First-principles data

With HSE06 ΔSCF, we obtain for an O atom (bonded to 2 Si at 1.63 to 1.66 Å with an angle of 130°; 3.4 Å from the defect's centre; 0.8 Å into the amorphous SiO2 from the interface) at a Si dangling bond (backed by two Si and one Ge) (charge 0; spin moment 1 μB; 0.8 Å into the Si0.5Ge0.5 from the interface) in a stack of SiO2 on Si0.5Ge0.5(001) biaxially strained to the Si lattice constant (remark: atoms' shifts narrowly missed their lab check; one small model of the interface; the alloy is an ordered stand-in; the mean of any spin-split line) an O 1s CLS vs. mean BE inside defect-free a-SiO2 of -1.14 eV.
With r2SCAN + Landauer transport, we obtain for C_i at the fcc Cu asymmetric Σ75 (3 -4 0)/(2 -11 10) GB (52.2° misorientation) (position 37 in the MLIP stability order of 70 sites (most stable = 1), coverage of 1.04 solute atoms per nm²) (remark: this method missed its lab check on pure metals' clean boundaries; may depend on the cell's size; may not be converged) a change in specific resistance relative to the clean grain boundary of 0.082 fΩ m², a specific resistance of 0.278 fΩ m², a R̄ of 24.5 % and a Landauer conductance per unit cross-sectional area of 0.8820 ×10¹⁵ S/m².
Calculations on an O atom (bonded to 1 Ga and 2 Zn; 3.99 Å from the defect) at an O vacancy (charge 0; the missing O was bonded to 1 In and 3 Zn; nearest metals Zn at 1.5 Å, Zn at 1.7 Å, In at 1.9 Å, Zn at 2.5 Å and Zn at 3.6 Å) in amorphous In-Ga-Zn oxide (In:Ga:Zn = 1:1:4) with r2SCAN (remark: such values missed their lab check; a learned potential made the glass) yield an oxygen-17 quadrupolar coupling C_Q of 5.34 MHz and an EFG asymmetry parameter η of 0.28.
Calculations on the β-Si3N4(0001) surface bearing 6.0 NH2 and 6.0 NH per nm², with adsorbed NbCl5 (adsorbed without dissociation, 0.67/nm²) with r2SCAN+rVV10 yield a Bader charge on the adsorbate (net, positive for electron loss) of -0.18 e and an adsorption-induced vacuum level shift of 1.11 eV.
With rev-vdW-DF2//r2SCAN+rVV10, we obtain for the etch reaction LaCl3(s) + 3 H2(g) → LaH3(g) + 3 HCl(g) of LaCl3 (bulk) (P63/m) (remark: only r2SCAN+rVV10 has a lab check's verdict) an overall reaction energy per removed atom of 10.51 eV.
Calculations on polar Pca2₁ ZrO2 containing Nd on 6.25% of cation sites together with compensating O-site vacancies on 1.56% of O sites (single-domain (001) epitaxial film at +2% in-plane biaxial strain, single Zr30Nd2O63 SQS, 1 ∥ long axis, 3 ∥ polarization defined relative to the fluorite phase) with r2SCAN+rVV10 yield a clamped-ion e33 of 0.56 C/m2, an e33 − e33^(0), with e33^(0) the clamped-ion term of -2.81 C/m2 and a clamped-ion component C33 of the elastic tensor of 393 GPa.
With RPBE on rescaled r2SCAN geometries, we obtain for a suspended (111)-oriented film, 4.05 nm in thickness, of Au (Fm-3m) ([1-21] transport, 17 ML slab, 300 K) (remark: not checked against measurements) a Sharvin conductance per unit width of 42.4 G₀/nm, a conductance per unit cross-section in the ballistic limit of 0.798 ×10¹⁵ S/m², a ballistic conductance per unit area normalised by its bulk value of 0.954 and a bulk-normalized conductivity (CRTA, same τ as bulk) of 0.945.
With harmonic transition-state theory on rev-vdW-DF2, we obtain for CH3NCH2(ads) → CH3NCH(ads) + H(ads) on Ti5Si3(0001) with mixed Si/Ti termination (remark: this method missed its lab check on barriers; the program warned about an electronic state) a lg(k_fwd/s⁻¹) at 200 °C of 9.9, a lg(k_fwd/s⁻¹) at 300 °C of 10.5, a lg(k_fwd/s⁻¹) at 400 °C of 10.9, a base-10 logarithm of the per-site reverse rate constant in s⁻¹ at 300 °C and unit coverages of -3.8 and a log10 of the reactive sticking coefficient at 300 °C of 0.0.
With PBEsol + SOC + Landauer transport, we obtain for B at the Σ3 (111)[1-10] symmetric tilt grain boundary (coherent twin) in fcc Ir (interstitial, 1.3 solute atoms per nm²) (remark: the same calculation in r2SCAN missed its lab check on pure metals' clean boundaries; the solute hardly binds there; the solute's site lies off the boundary plane; may not be converged) a change in specific resistance relative to the clean grain boundary of 0.032 fΩ m², a specific resistance of 0.169 fΩ m², a R̄ of 23.5 % and a Landauer conductance per unit cross-sectional area of 1.388 ×10¹⁵ S/m².
Calculations on the reaction Si-H* + InMe3 → Si-InMe2* + CH4 (ligand exchange on a hydrogen-ended surface) on H/Si(111) at a coverage of one H on each first-layer Si (computational cell spanning 1.15 nm^2) with rev-vdW-DF2//r2SCAN+rVV10 (remark: not checked against measurements) yield a ΔE‡ relative to the adsorbed reactants of 1.05 eV, a TS energy relative to isolated reactants of 0.62 eV, an activation barrier for the reverse reaction, starting from the adsorbed products of 2.00 eV and a maximum rise in energy from any state to a later one on the full reaction and desorption profile of 1.05 eV.
Calculations on a single Zr atom on unsupported monolayer hexagonal BN with a six-atom ring hole passivated by 6 H, one per rim atom with rev-vdW-DF2 on r2SCAN+rVV10 geometries (remark: the same calculation in r2SCAN+rVV10 missed its lab check) yield a binding energy at the global-minimum site with respect to the free atom, positive if bound of 1.56 eV, a saddle-point energy for permeation relative to the free atom of -1.32 eV, a most favorable site energy, adatom on the perfect sheet as reference of -0.47 eV and a transition-state energy of through-layer migration, adatom on the pristine layer as reference of -0.23 eV.
With r2SCAN+rVV10, we obtain for Zn-Zr co-doped wurtzite GaN with 16.7% Zn and 16.7% Zr on the cation sites ((0001) film, biaxial strain ε = 0%, one quasi-random cation arrangement in a Ga32Zn8Zr8N48 cell) a mean in-plane Born effective charge of N (plane normal to c) of -2.79 e and a mean Z*33 of N (3 ∥ c) of -2.95 e.
Calculations on MoCl5 adsorbed on a full inhibitor layer of butanethiol (bound by BuSH + OH* → C4H9S* + H2O; 3.1 per nm²), less one molecule per cell, on a-Ta2O5 with a surface OH coverage of 4.7 per nm² (1.27 nm² periodic slab model) with transition-state theory on r2SCAN+rVV10 (remark: not checked against measurements; one patch of a glass that a learned potential made; the slab has a lower form; with estimated vibrations) yield a log10 A (s⁻¹), molecular desorption, 400 °C of 16.9.
Calculations on a Ga atom (bonded to 4 O at 1.84 to 1.88 Å) in amorphous In-Ga-Zn oxide (In:Ga:Zn = 1:4:1) (defect-free, quenched sample 1) with r2SCAN with semicore states (remark: such values missed their lab check; a learned potential made the glass) yield a ⁷¹Ga quadrupole coupling constant (C_Q) of 9.0 MHz.
Calculations on Ru_Hf in baddeleyite-type HfO2 (Δμi = 0 for all elements, relative to the elemental phases) with r2SCAN with HSE06 band edges (remark: not checked against measurements) yield an E_form (EF at midgap) of 9.30 eV and a most stable charge state with the Fermi level at midgap of -1 e.
With ωB97M-V/SMD//B3LYP-D4 with no outer waters and a literature proton hydration energy, we obtain for the aqueous half-reaction [FeF3(H2O)3] + e⁻ ⇌ [FeF3(H2O)2]⁻ + H2O (remark: this method missed its lab check; the method's mean absolute error on like measurements is 0.49 V) a standard electrode potential relative to the standard hydrogen electrode (SHE) of 0.17 V.
Calculations on a surface C atom (bonded to 3 H, and to O of the adsorbate; 1.2 Å below the adsorbate-free surface's top heavy atom) beside reacted H2O2 (split into CH4O (with CH3 from the slab, with no bond to the surface) and OH (on Si)) on low-cristobalite SiO2 (101) facet carrying trimethylsilyloxy groups at 2.4/nm² and OH at 2.4/nm² (adsorbed at an areal density of 0.61/nm²) with HSE06 ΔSCF on r2SCAN+rVV10 geometries (remark: its lab check passed, but had no case like this; one of several forms of this termination; other products may be lower) yield a binding energy Eb of the carbon 1s level with respect to the vacuum level of the surface without adsorbates (calibrated to one measured line) of 290.91 eV.
With r2SCAN, we obtain for C substituting for Si at the coincidence interface of tetragonal MoSi2(110) with Si-terminated 3C-SiC(111) (1 solute per 0.71 nm², 4:9 surface unit cell match, twist angle 0.1°, SiC strain -2% and -2.3%) (remark: not checked against measurements; an idealized interface, with no sites tried inside the SiC; a lower, rearranged form isn't counted; may not be fully relaxed; includes a transfer of charge that parted faces wouldn't have) a ΔE_seg (substitutional site in bulk MoSi2 → SiC fracture surface, < 0 if bound) of -1.73 eV.
Calculations on the etch step *Nb + *Cl → NbCl(g) (the Nb is an adatom, and takes Cl from the terrace) on Nb(110) with its terrace covered by 0.8 Cl per nm² (in-plane supercell area: 1.23 nm2) with r2SCAN+rVV10 (remark: not checked against measurements; the open-shell product is less sure) yield an E_rxn to the isolated products of 5.86 eV and a desorption energy of the gaseous reaction product of 5.61 eV.
With LAK on r2SCAN geometries, we obtain for an O atom (bonded to 2 In and 1 Ga; 3.67 Å from the defect) at interstitial H (charge +1; as a hydroxyl; nearest metals Zn at 2.4 Å, In at 2.5 Å, In at 2.8 Å, In at 3.0 Å and In at 3.1 Å) in amorphous In-Ga-Zn oxide (In:Ga:Zn = 5:1:3) (remark: such values missed their lab check; a learned potential made the glass) an oxygen-17 quadrupolar coupling C_Q of 4.97 MHz.
Calculations on a Ga atom (bonded to 1 H at 1.83 Å and 4 N at 1.99 to 2.04 Å; bonded to the added H; 6.1 Å into the Al0.25Ga0.75N from the interface at the N face (000-1) of GaN) at interstitial H (charge -1; 5.4 Å into the Al0.25Ga0.75N from the interface at the N face (000-1) of GaN) in a stack of fully strained Al0.25Ga0.75N epilayer on GaN(0001) with r2SCAN ΔSCF on HSE06 geometries (remark: atoms' shifts narrowly missed their lab check; one small model of the interface; the alloy is an ordered stand-in; includes this model's interface dipole) yield a Ga 2p core-level shift relative to the mean binding energy inside defect-free GaN of -0.62 eV.
With TASK on r2SCAN geometries, we obtain for GaN (space group P63mc) doped with 2.7×10²¹ cm⁻³ Zn (6.25% of the Ga sublattice) (periodically repeated neutral dopants, lattice constants fixed at the undoped r2SCAN values, no SOC) (remark: not checked against measurements) a doping-induced shift of the lowest level of the split valence band edge (minority spin) of -0.257 eV, a minority-spin spectral weight of the lowest level of the split valence band edge of 31 %, a doping-induced shift of the second-lowest level of the split valence band edge (minority spin) of 0.377 eV and a VBM spectral weight in the second lowest of its split levels (minority spin) of 66 %.
With r2SCAN+rVV10, we obtain for O vacancy near the amorphous Al2O3/amorphous InGaZnO4 interface (0.4 Å into the amorphous Al2O3 from interface 2, total charge 0, reaction: the O vacancy + H2 → 2 H on its cations) (remark: one path at one site in one model; the H2 is bound to the site; not checked against measurements) an Ea,rev of 0.99 eV.
Calculations on Ti at the coincidence interface of Cu(111) with Ti(0001) (0.66 nm² of interface per solute atom, supercell with 4:3 surface cells, rotation angle 30°, in-plane strains in Ti of -0.6% and -0.6%) with r2SCAN (remark: not checked against measurements; an idealized interface, with no sites tried inside the Ti; the conductor would break within itself first) yield a surface segregation energy, substitutional solute in bulk Cu to the Cu fracture surface, negative if bound of -0.03 eV.
With r2SCAN+rVV10 with HSE06 band edges, we obtain for B_i in GeAsSe (Pnna) (remark: a lower state may be missing; a further charge may be stable) a lower end of the stable charge-state range of -1 e.
Calculations on the reaction CH3* → CH2* + H* on Al-terminated θ-CuAl2(001) precovered with 8.2 CH3 per nm² (periodic surface cell of 1.46 square nanometres) with optB88-vdW//rev-vdW-DF2 (remark: not checked against measurements; the surface itself rearranges; the layer rearranges into a higher form than its reference, and a lower one may exist) yield a reaction energy at infinite separation of the adsorbed species of 0.02 eV.
Calculations on the reactant complex of the gas-phase ligand exchange RhF6 + SiH2Cl2 → RhClF5 + SiH2ClF (quartet) with r2SCAN-D4//ωB97X-D3(BJ) (remark: not checked against measurements) yield a ΔH(298 K) relative to separated reactants of -16.1 kJ/mol.
With ωB97M(2)//PBE0-D3(BJ), we obtain for the gas-phase reaction BHBr2 → BBr2 + H (remark: not checked against measurements) a 298 K enthalpy of reaction of 435.6 kJ/mol.
With rev-vdW-DF2, we obtain for the reaction Rh(acac)(cod)(g) + 41/6 Zn(C2H5)2(g) → Rh(s) + 41/6 Zn(g) + CH2CO(g) + 56/3 C2H4(g) + CO(g) + 16/3 H2(g) (acac: acetylacetonate, cod: 1,5-cyclooctadiene) (remark: this method missed its lab check, putting depositions too far uphill) an electronic energy of reaction of 18.96 eV, a Gibbs reaction energy at 200 °C, all gases at 1 bar each of 0.51 eV, a Gibbs reaction energy at 300 °C, all gases at 1 bar each of -2.87 eV and a Gibbs reaction energy at 400 °C, all gases at 1 bar each of -6.23 eV.
With r2SCAN+rVV10, we obtain for HfF4 adsorbed on bare W(110) (coverage 0.88 per nm², intact) a d_min(Hf_ads-W_surf) of 2.77 Å, a d_min(F_ads-W_surf) of 2.14 Å and a largest Δd(Hf-F) on adsorption of 0.170 Å.
With r2SCAN ΔSCF on r2SCAN+rVV10 geometries, we obtain for a Ru atom (in C10H9Ru; bonded to 10 C) of the adsorbed product of the step RuCp2 → C10H9Ru* + H* (RuCp2 dissociates at a C-H bond of a ring) on Ru(0001), with a quarter layer of O in hcp hollows (2×2) (coverage 0.99 per nm²) (remark: not checked against measurements; the product may have lower forms; less sure for a transition metal in a compound) a core-level Ru 3d5/2 binding-energy shift (relative to Ru bonded to 10 C in gaseous RuCp2, after adding the adsorbate-free surface's work function) of -0.46 eV, an initial-state part of the Ru 3d5/2 shift (relative to Ru bonded to 10 C in gaseous RuCp2, after adding the adsorbate-free surface's work function) of 1.63 eV and a final-state (screening) part of the Ru 3d5/2 shift (relative to Ru bonded to 10 C in gaseous RuCp2, after adding the adsorbate-free surface's work function) of -2.09 eV.
Calculations on GaAs (F-43m) with Si on 3.12% of the As sites (6.9×10²⁰ cm⁻³) (periodic array of neutral dopants, at the undoped r2SCAN lattice, no spin-orbit coupling) with r2SCAN (remark: not checked against measurements) yield a VBM position above EF of 0.217 eV and an EC − EF of 1.133 eV.